[DFT (PBEsol)] hexagonal Sr₃InO (No. 194), (112̄0) surface, 10.9 Å thick film: density of states within about 0.2 eV of the Fermi level = 0.819 states/eV per atom
[r2SCAN meta-GGA] monoclinic NiV₂S₄ (No. 12): density of states within about 0.2 eV of the Fermi level = 0.661 states/eV per atom
[r2SCAN meta-GGA] hexagonal ScAgGe (No. 189): density of states within about 0.2 eV of the Fermi level = 0.155 states/eV per atom
[r²SCAN+D3(BJ)] monoclinic Hf₂Ti₄In₃ (No. 12): density of states within about 0.2 eV of the Fermi level = 0.744 states/eV per atom
[DFT (PBEsol)] hexagonal Nb₄CuGaC₂ (No. 187), (112̄0) surface, 4.7 Å thick film: density of states within about 0.2 eV of the Fermi level = 0.590 states/eV per atom
[DFT-LDA] Co2PtNi2, (001) film, about 8 Å thick ({110} on the underlying tetragonal axes): density of states within about 0.2 eV of the Fermi level = 1.609 states/eV per atom, spin polarisation near the Fermi level = -66.36 %, largest spin moment on one atom = 1.925 μB
[HSE06 hybrid DFT] BaPt2In (P63/mmc), (10-10) surface, 12.0 Å film: density of states within about 0.2 eV of the Fermi level = 0.475 states/eV per atom
[SCAN+rVV10] orthorhombic TbIr₂B₂ (No. 70): density of states within about 0.2 eV of the Fermi level = 0.632 states/eV per atom, spin polarisation near the Fermi level = -30.20 %, largest spin moment on one atom = 5.830 μB
[HSE06 hybrid DFT] RhPdZnGa, (110)-cut slab, around 8 angstroms thick, outermost gallium swapped out for tin: density of states within about 0.2 eV of the Fermi level = 0.219 states/eV per atom
[HISS] hexagonal ZrTa₂ (No. 194), (101̄0) surface, 14.4 Å thick film: density of states within about 0.2 eV of the Fermi level = 1.205 states/eV per atom
[vdW-DF] GaSnBi, (110)-cut slab, around 12 angstroms thick, outermost gallium swapped out for zinc (remark: doubtful): density of states within about 0.2 eV of the Fermi level = 0.553 states/eV per atom
[r2SCAN meta-GGA] orthorhombic MnIr₅ (No. 65), (010) surface, 5.7 Å thick film: density of states within about 0.2 eV of the Fermi level = 0.984 states/eV per atom, spin polarisation near the Fermi level = 20.77 %, largest spin moment on one atom = 3.176 μB
[HISS] cubic HfTiMoNi (No. 216), (110) surface, 4.4 Å thick film: density of states within about 0.2 eV of the Fermi level = 0.608 states/eV per atom
[SG4] orthorhombic V₅Ge (No. 65), (100) surface, 4.1 Å thick film: density of states within about 0.2 eV of the Fermi level = 1.266 states/eV per atom
[r2SCAN meta-GGA] monoclinic ordered CaGa₁.₅Al₀.₅ (No. 8), (010) surface, 4.5 Å thick film (remark: doubtful): density of states within about 0.2 eV of the Fermi level = 0.814 states/eV per atom
[r2SCAN meta-GGA] NiFe2Se4 (C2/m), (001) surface, 5.2 Å film (remark: doubtful): density of states within about 0.2 eV of the Fermi level = 0.826 states/eV per atom, spin polarisation near the Fermi level = 3.56 %, largest spin moment on one atom = 2.064 μB
[r²SCAN+SOC] tetragonal Sc₂PdAu (No. 123), (110) surface, 7.0 Å thick film: density of states within about 0.2 eV of the Fermi level = 0.685 states/eV per atom
[r2SCAN meta-GGA] Ta3Nb4Mn (P4/mmm), (110) surface, 6.8 Å film (remark: doubtful: the cells may be in different spin or electronic states, so their differences needn't come from the stated change): density of states within about 0.2 eV of the Fermi level = 1.001 states/eV per atom
[DFT (PBEsol)] ZrNb3C3 (R3m), (11-20) surface, 4.7 Å film: density of states within about 0.2 eV of the Fermi level = 0.671 states/eV per atom
[AM05] MgMnPd6 (I4mm): density of states within about 0.2 eV of the Fermi level = 0.947 states/eV per atom, spin polarisation near the Fermi level = 2.98 %, largest spin moment on one atom = 3.785 μB
[BEEF-vdW] Nb2VSi2 (P4/mbm), (100) surface, 13.0 Å film: density of states within about 0.2 eV of the Fermi level = 0.738 states/eV per atom
[r²SCAN+D4+SOC] tetragonal In₂SbSe (No. 123), (110) surface, 14.8 Å thick film: density of states within about 0.2 eV of the Fermi level = 0.261 states/eV per atom
[DFT (PBEsol)] orthorhombic LaYGe₃ (No. 63): density of states within about 0.2 eV of the Fermi level = 0.559 states/eV per atom
[HSE06 hybrid DFT] Hf₃SiN, (110)-cut slab, approximately 10 Å thick, indexed in the ordered unit cell, with Zr on the outermost Hf sites: density of states within about 0.2 eV of the Fermi level = 0.510 states/eV per atom